Simulation summary

crystal, space group, method, remark, formation energy per atom [eV atom⁻¹], expt.
In₆ZrAl, "P4/mmm, no. 123", LDA, -, -0.08, -
ordered In₀.₂₅Ga₀.₇₅As₀.₂₅Sb₀.₇₅, "R3m, no. 160", r²SCAN+SOC, -, -0.24, -
Al₂LuN₃, "Imm2, no. 44", revTPSS, doubtful: it includes the strain energy of another functional's geometry, -1.42, -
ordered Sr₀.₅Ca₀.₅Al₀.₅Ga₀.₅, "F4̄3m, no. 216", LDA, -, -0.29, -
LuBaO₆I, "P312, no. 149", r²SCAN, -, -2.10, -
MgGeP₂, "I4̄2d, no. 122", r²SCAN+rVV10, doubtful: it includes the strain energy of another functional's geometry, -0.39, -
PbGa₄, "I4/m, no. 87", r²SCAN+rVV10, doubtful: it includes the strain energy of another functional's geometry, 0.13, -
ordered Sn₀.₅Ge₀.₂Si₀.₃, "R3m, no. 160", MS1, doubtful: it includes the strain energy of another functional's geometry, 0.21, -
La3Hg2, I4/mmm, r²SCAN+SOC, -, -0.52, -
InScLiCa, "F4̄3m, no. 216", MS2, -, -0.24, -
ScHBrI, "R3m, no. 160", RPA@r²SCAN, doubtful: it includes the strain energy of another functional's geometry, -1.38, -
ordered Sn₀.₂₅Si₀.₂₅Ge₀.₅, "P3m1, no. 156", PBEsol, -, 0.08, -
Au₃Ge, "Pm3̄m, no. 221", vdW-DF3-opt2, -, 0.08, -
Hf₂ScB₆, "P6/mmm, no. 191", mBEEF, -, -0.98, -
Sn₃TiO₈, "Immm, no. 71", HSE06, -, -2.04, -
NiCo₃GeSi₃, "R3, no. 146", PBEsol, -, -0.57, -
Ga₄Re₃MnSi₄, "I4mm, no. 107", PET-OMat-S (machine-learned potential), -, -0.27, -
ordered MgZnSn₀.₅Ge₀.₅O₄, "C2/m, no. 12", LDA, doubtful: it includes the strain energy of another functional's geometry, -2.30, -
MgCu4Sn-type Ni₄LaMg, -, vdW-DF2, -, -0.38, -
ZrPdGe, P-6m2, SCAN+rVV10, -, -0.97, -
Hf2ZrN, Immm, rVV10, doubtful: it includes the strain energy of another functional's geometry, -0.91, -
B19 CdAu, "Pmma, no. 51", PBEsol, -, -0.19, CdAu (phase not stated): formation enthalpy = -9.28 kcal/mol (298.15 K)
ordered Mg₀.₃₇₅Hg₀.₁₂₅Zn₀.₅Se, "P3m1, no. 156", r²SCAN+rVV10, doubtful: it includes the strain energy of another functional's geometry, -0.96, -
CoNi2Cu3Zn3Al3, Cmm2, r²SCAN+rVV10, -, -0.28, -